First-principles data

r²SCAN gives AlHfTaN$_{4}$ [P2$_{1}$/c, monoclinic] an enthalpy of formation of -1.47 eV atom⁻¹.
r²SCAN predicts that Hf$_{5}$Zr$_{4}$N$_{10}$ [P6$_{3}$/mmc, hexagonal] has a net spin moment of 0.00 μ_B/atom.
derived from HSE06, and from the study of a defect (r²SCAN, against HSE06's band edges) gives a H$_{\mathrm{i}}$ center in Ba$_{3}$Al$_{3}$TaSi$_{2}$O$_{14}$ [P321, trigonal] a ΔE$_{f}$(H⁺) for E$_{F}$ at the donor level of hydrogen of 2.12 eV.
the study of doping limits (r²SCAN, against HSE06's band edges) predicts that ordered CdTe$_{0.5}$S$_{0.5}$ [Pmc2$_{1}$, orthorhombic] has a p-type Fermi-level pinning energy above the valence-band maximum of -0.41 eV and an n-type pinning energy below the CBM of -0.83 eV.
r²SCAN+rVV10 gives Ti$_{6}$Hg$_{2}$C$_{5}$ [P6$_{3}$/mmc, hexagonal] an enthalpy of formation of -0.84 eV atom⁻¹.
r²SCAN+rVV10 predicts that RaNbO3 [Cmcm] has a density of 8.48 g/cc, an energy above the convex hull of competing phases of 42 meV/atom, a cohesive energy per atom of 6.45 eV atom⁻¹ and an electronic density of states at the Fermi level N(E$_{F}$) of 0.24 per eV per atom.
the study of adsorption in HSE06 (starting from r²SCAN's structures) gives the BaAl$_{2}$O$_{4}$(0001) surface [R$\bar{3}$m, rhombohedral] a F adsorption energy (HSE06) of 1.75 eV.
r²SCAN predicts that Ba5Ru2O9I2 [P63/mmc] has a shear modulus μ of 23 GPa and a Young's modulus (Y) of 57 GPa.